Simulation summary

formula; space group; method; result
MgPuN2; C2/m; DFT (r2SCAN); "effective mass of holes in the b direction 2.1 mₑ; effective hole mass parallel to a 13 mₑ; mh* (⊥ ab plane) 39 mₑ"
MgMnTi(PO4)3; Cc; r2SCAN+U; "hole eff. mass (4° from bc-plane normal) 2.2 mₑ; effective mass of holes in the b direction 3.9 mₑ; hole effective mass at 4° from the c axis 4.3 mₑ"
orthorhombic dicalcium stannide; -; DFT (r2SCAN); "effective hole mass parallel to a 0.17 mₑ; hole effective mass along [001] 0.97 mₑ; effective mass of holes in the b direction 1.5 mₑ"
PuI2Br; Immm; r2SCAN+rVV10; "effective mass of holes in the b direction 2.2 mₑ; effective hole mass parallel to a 8.0 mₑ; hole effective mass along [001] 35 mₑ"
C3H7NNiO7; P212121; r2SCAN+U+rVV10; "effective mass of holes in the b direction 13 mₑ; effective hole mass parallel to a 26 mₑ; hole effective mass along [001] 27 mₑ"
YOF (yttrium oxyfluoride); Pnma; DFT (r2SCAN); "effective hole mass parallel to a 1.7 mₑ; effective mass of holes in the b direction 3.1 mₑ; hole effective mass along [001] 10 mₑ"
Cu2InGaO4; P-3m1; DFT (r2SCAN); "hole eff. mass (ab plane) 2.4 mₑ; hole effective mass along [001] 9.4 mₑ"
KScP2Se7; C2; r2SCAN+rVV10; "[101] hole mass 0.52 mₑ; effective mass of holes in the b direction 3.2 mₑ; m*h (19° off [10−1]) 5.8 mₑ"
C24H24O18Yb2; P-1; r2SCAN+rVV10; "effective hole mass along a direction 6° from the a axis 1.4 mₑ; hole effective mass mh* at 17° from the b* axis 6.9 mₑ"
PuSnCl5; P21/m; r2SCAN+rVV10; effective hole mass parallel to a 18 mₑ
AgCN4H4; P-1; r2SCAN+rVV10; "hole eff. mass (19° from bc-plane normal) 0.72 mₑ; m*h (13° off [111]) 1.4 mₑ; m*h (21° off [01−1]) 10 mₑ"
Na2NbPN4; I-4; DFT (r2SCAN); "hole eff. mass (ab plane) 2.2 mₑ; hole effective mass along [001] 2.0 mₑ"